| crystal | system | method | remark | result |
|---|---|---|---|---|
| bare Mo(110) | reaction Hf(MeCp)2Me2 → Hf(MeCp)2Me* + Me* (Hf(MeCp)2Me2 = dimethylbis(methylcyclopentadienyl)hafnium), 1.12 nm² cell | rev-vdW-DF2//r2SCAN+rVV10 | r2SCAN+rVV10 missed its lab check on barriers; from a constrained structure, not a true saddle | transition-state energy referenced to the reactants at infinite separation -1.18 eV |
| a-Si3N4 surface bearing 4.3 NH2 groups and 4.3 NH groups per nm² | reaction N-H* + Ru(EtCp)2 → N-Ru(EtCp)* + EtCpH (Ru(EtCp)2 = bis(ethylcyclopentadienyl)ruthenium) at a full inhibitor layer of (3-aminopropyl)triethoxysilane (bound by APTES → SiC9H22NO3* + H*; 1.7 per nm²), supercell area 1.16 nm², p_gas = 10 Pa | transition-state theory on optB88-vdW//r2SCAN+rVV10 | not checked against measurements; an unconfirmed saddle; its edge-sharing tetrahedra may be unusually reactive; one patch of a glass that a learned potential made; the reference layer relaxed to a lower form; the slab has a lower form; with estimated vibrations | Arrhenius activation energy of the reaction from the adsorbed state at 250 °C 2.62 eV; base-10 logarithm of the unimolecular rate constant from the adsorbed state in s⁻¹ at 250 °C -12.3; log10(k_−1/s⁻¹) for the reverse step at 250 °C 10.3; log10 of the reaction probability at 250 °C -20.3 |
| TiN(111) surface with a full O monolayer at bulk-continuation N sites, one in three O present as O-H | dimethylbis(methylcyclopentadienyl)hafnium adsorbed, slab cell with a surface area of 1.62 nm² | r2SCAN+rVV10 | - | change in the cell's dipole moment on adsorption (positive if its positive end points outward) 0.48 e Å; change in work function upon adsorption -0.54 eV; zero-point vibrational energy correction to E_ads 0.04 eV; entropy of adsorption in the harmonic approximation at 250 °C and 1 bar -184 J/(mol K) |
| amorphous SiO2 surface bearing 4.1 OH groups per nm² | reaction O-H* + MoCl5 → O-MoCl4* + HCl at a full inhibitor layer of octylphosphonic acid (bound by OctPO3H2 + OH* → PC8H18O3* + H2O; 4.1 per nm²), less one molecule per cell,, slab cell with a surface area of 1.45 nm² | r2SCAN+rVV10 | not checked against measurements; one patch of a glass that a learned potential made; the reference layer relaxed to a lower form; the slab has a lower form | final-state energy with products adsorbed, relative to reactants at infinite separation -0.93 eV |